crystal & system & functional & remark & result \\
\hline
TiN(001)/m-ZrO$_{2}$(010)/TiN(001) stack with 5.5 extra O atoms per nm² & Ti atom (bonded to 2 O at 1.92 to 2.06 Å, 4 N at 2.01 to 2.64 Å and 1 C at 2.08 Å; bonded to the added C; 0.4 Å outside the electrode's outer plane) at C on N's site (in the electrode's outer plane) in a stack & r²SCAN ΔSCF & atoms' shifts narrowly missed their lab check; one small model of the interface & Ti 2p3/2 CEBE (zero at E$_{F}$, scale calibrated to one measured line) 456.26 eV; Ti 2p binding energy shift with respect to the average peak position within the electrode without the defect 1.22 eV \\
clean TiN(100) surface & surface Ti atom (bonded to 5 N, and to N of the adsorbate; level with the adsorbate-free surface's top heavy atom; one of 2 alike) beside the adsorbed product of the step SiH(NMe2)3 → SiH(NMe2)2* + NMe2*, coverage 0.86 per nm² & r²SCAN ΔSCF on r²SCAN+rVV10 geometries & its lab check passed, but had no case like this; the program warned about the relaxation's electronic state; its calibration, in a metal, may not carry over; the product may have lower forms & BE(Ti 2p3/2) relative to the Fermi edge with single-line experimental calibration 454.99 eV \\
hydroxylated anatase TiO$_{2}$ (001) facet with 4.7 singly coordinated OH groups per nm² & surface Ti atom (bonded to 6 O; 1.5 Å below the adsorbate-free surface's top heavy atom) beside intact adsorbed Hf(OMe)4, coverage 0.78 per nm² & r²SCAN ΔSCF on r²SCAN+rVV10 geometries & its lab check passed, but had no case like this; the real surface's full reconstruction is left out; its calibration, in a metal, may not carry over; less sure for a transition metal in a compound & Ti 2p3/2 core-level binding energy (CLBE, from the surface's pre-adsorption vacuum level, aligned to one measured peak) 463.46 eV \\
clean C54-TiSi$_{2}$(001) & surface Ti atom (bonded to 8 Si, and to Cl of the adsorbate; 0.1 Å above the adsorbate-free surface's top heavy atom; one of 2 alike) beside reacted MoOCl4 (split into Cl2Mo (on Si and Ti), O (on Si and Ti) and 2 × Cl (on Ti)), coverage 0.64 per nm² & RPBE ΔSCF on r²SCAN+rVV10 geometries & its lab check passed, but had no case like this; the thin slab distorts; the surface is metastable, as it has a lower form; its calibration, in a metal, may not carry over; other products may be lower & BE(Ti 2p3/2) relative to the Fermi edge with single-line experimental calibration 454.21 eV \\
clean InP(110) surface & Ti atom (in Cl3Ti; bonded to 3 Cl, and to P of the surface) of the adsorbed product of the step TiCl4 → TiCl3* + Cl*, coverage 0.68 per nm² & PBEsol ΔSCF on r²SCAN+rVV10 geometries & its lab check passed, but had no case like this; its calibration, in a metal, may not carry over; the product may have lower forms; less sure, as electrons probably drifted into a level that the hole pulls down; less sure for a transition metal in a compound & Ti 2p3/2 core-level binding energy (CLBE, from the surface's pre-adsorption vacuum level, aligned to one measured peak) 461.06 eV \\
TiN(001)/a-Ta$_{2}$O$_{5}$/TiN(001) stack with 5.2 extra O atoms per nm² & Ti atom (bonded to 5 N at 1.99 to 2.16 Å; 2.2 Å from the defect's centre; in the electrode's outer plane) at C on O's site (in the electrode's outer plane) in a stack & r²SCAN ΔSCF & atoms' shifts narrowly missed their lab check; one small model of the interface; includes a wider rearrangement of the stack; atoms move off their sites & Ti 2p3/2 CEBE (zero at E$_{F}$, scale calibrated to one measured line) 455.56 eV; Ti 2p binding energy shift with respect to the average peak position within the electrode without the defect 0.51 eV \\
clean GaAs(110) surface & Ti atom (bonded to 4 N, and to As of the surface) of intact adsorbed Ti(NMe2)4, coverage 0.74 per nm² & PBEsol ΔSCF on r²SCAN+rVV10 geometries & its lab check passed, but had no case like this; its calibration, in a metal, may not carry over; less sure, as electrons probably drifted into a level that the hole pulls down; less sure for a transition metal in a compound & Ti 2p3/2 core-level binding energy (CLBE, from the surface's pre-adsorption vacuum level, aligned to one measured peak) 460.79 eV \\
amorphous SiO$_{2}$ surface at a coverage of 4.1 OH per nm² & Ti atom (in a molecule with no bond to the surface; bonded to 4 Br) of intact adsorbed TiBr4, coverage 0.69 per nm² & HSE06 ΔSCF on r²SCAN+rVV10 geometries & its lab check passed, but had no case like this; one small patch, and a learned potential made the glass; the surface is metastable, as it has a lower form; its calibration, in a metal, may not carry over; less sure for a transition metal in a compound & Ti 2p3/2 core-level binding energy (CLBE, from the surface's pre-adsorption vacuum level, aligned to one measured peak) 463.48 eV \\
TiN(111)/Hf$_{0.5}$Zr$_{0.5}$O$_{2}$ (orthorhombic)/TiN(111) + 5.6 O/nm² & Ti atom (bonded to 4 N at 2.08 to 2.12 Å and 2 O at 2.17 to 2.41 Å; bonded to the added N; in the electrode's outer plane that the polarization points away from) at N on O's site (1.3 Å outside the electrode's outer plane that the polarization points away from) in a stack & LAK ΔSCF on r²SCAN geometries & atoms' shifts narrowly missed their lab check; one small model of the interface; the oxide has a head-to-head domain wall & Ti 2p3/2 CEBE (zero at E$_{F}$, scale calibrated to one measured line) 454.89 eV; Ti 2p binding energy shift with respect to the average peak position within the electrode without the defect -0.13 eV \\
TiN(001)/m-HfO$_{2}$(010)/TiN(001) stack with 7.5 extra O atoms per nm² & Ti atom (bonded to 4 O at 1.75 to 2.37 Å and 3 N at 2.13 to 2.39 Å; bonded to the added N; 0.9 Å outside the electrode's outer plane) at interstitial N (in the electrode's outer plane) in a stack & r²SCAN ΔSCF & atoms' shifts narrowly missed their lab check; one small model of the interface; includes a wider rearrangement of the stack & Ti 2p3/2 CEBE (zero at E$_{F}$, scale calibrated to one measured line) 456.60 eV; Ti 2p binding energy shift with respect to the average peak position within the electrode without the defect 1.45 eV \\
Ti(0001) (clean surface) & surface Ti atom (bonded to 12 Ti, and to W of the adsorbate; 0.6 Å below the adsorbate-free surface's top heavy atom) beside the adsorbed product of the step WCl5 → WCl4* + Cl*, coverage 0.84 per nm² & PBEsol ΔSCF on r²SCAN+rVV10 geometries & its lab check passed, but had no case like this; the product may have lower forms & BE(Ti 2p3/2) relative to the Fermi edge with single-line experimental calibration 453.09 eV; Ti 2p3/2 binding energy shift relative to the substrate peak -0.64 eV \\
Ge(100)(2×1) with 0.5 ML SH and 0.5 ML H paired on each dimer, with SH confined to one side of the row & Ti atom (in Cl3Ti; bonded to 3 Cl, and to S of the surface) of the adsorbed product of the step S-H* + TiCl4 → S-TiCl3* + HCl, coverage 0.78 per nm² & PBEsol ΔSCF on r²SCAN+rVV10 geometries & its lab check passed, but had no case like this; its calibration, in a metal, may not carry over; the product may have lower forms; less sure, as electrons probably drifted into a level that the hole pulls down; less sure for a transition metal in a compound & Ti 2p3/2 core-level binding energy (CLBE, from the surface's pre-adsorption vacuum level, aligned to one measured peak) 461.42 eV \\
W(110) (clean surface) & Ti atom (in Cl3Ti; bonded to 3 Cl, and to 4 W of the surface) of the adsorbed product of the step TiCl4 → TiCl3* + Cl*, coverage 0.88 per nm² & PBEsol ΔSCF on r²SCAN+rVV10 geometries & its lab check passed, but had no case like this; its calibration, in a metal, may not carry over; the product may have lower forms; less sure for a transition metal in a compound & BE(Ti 2p3/2) relative to the Fermi edge with single-line experimental calibration 454.64 eV \\
a-HfO$_{2}$/a-SiO$_{2}$ between TiN(001) electrodes with 1.7 extra O atoms per nm² & Ti atom (bonded to 6 N at 2.05 to 2.13 Å; 3.1 Å from the defect's centre; 2.1 Å into the electrode from the electrode's outer plane against the amorphous HfO2) at interstitial H (1.0 Å outside the electrode's outer plane against the amorphous HfO2) in a stack & PBEsol ΔSCF on r²SCAN geometries & atoms' shifts narrowly missed their lab check; one small model of the interface; the stack has a lower, rebuilt form & Ti 2p3/2 CEBE (zero at E$_{F}$, scale calibrated to one measured line) 455.67 eV; Ti 2p binding energy shift with respect to the average peak position within the electrode without the defect 0.10 eV; Ti 2p initial-state shift with respect to the average binding energy in the electrode interior of the defect-free stack 0.16 eV; core-hole relaxation part of the Ti 2p chemical shift with respect to the average line inside the electrode in the pristine structure -0.06 eV \\
Ti$_{3}$AlC–monoclinic HfO$_{2}$–Ti$_{3}$AlC junction with all three layers (001)-oriented & Ti atom (bonded to 2 C at 2.02 Å, 1 O at 2.05 Å and 2 Al at 2.83 to 2.91 Å; bonded to the added O; 2.2 Å into the electrode from the electrode's other outer plane) at interstitial O (4.1 Å into the electrode from the electrode's outer plane) in a stack & LAK ΔSCF on r²SCAN geometries & atoms' shifts narrowly missed their lab check; one small model of the interface; the stack's own moments are left out & Ti 2p3/2 CEBE (zero at E$_{F}$, scale calibrated to one measured line) 454.23 eV; Ti 2p binding energy shift with respect to the average peak position within the electrode without the defect 0.12 eV \\
bare m-HfO$_{2}$($\bar{1}$11) surface & Ti atom (in Cl3Ti; bonded to 3 Cl, and to 2 O of the surface) of the adsorbed product of the step TiCl3* → TiCl2* + Cl* (earlier: TiCl4 dissociates at its bond to Cl), coverage 0.76 per nm² & r²SCAN ΔSCF on r²SCAN+rVV10 geometries & its lab check passed, but had no case like this; its calibration, in a metal, may not carry over; the product may have lower forms; less sure, as electrons probably drifted into a level that the hole pulls down; less sure for a transition metal in a compound & Ti 2p3/2 core-level binding energy (CLBE, from the surface's pre-adsorption vacuum level, aligned to one measured peak) 463.07 eV \\